Calculated properties

r²SCAN run on LiAlSi (space group F-43m) finished: crystal density = 1.99 g cm⁻³, energy relative to competing phases = -102 meV/atom, E_coh per atom = 3.53 eV/atom
GGA-PBE run on Nb3Ni5Sb5 (space group C2) finished: average volume per atom = 20.0 A^3/atom
r2SCAN+U run on Li3Ag2FeCl8 (space group P-3m1) finished: average volume per atom = 21.5 A^3/atom
GGA-PBEsol run on EuSiF6 (space group R-3m) finished: Hubbard-I f-to-conduction-band excitation energy = 4.6 eV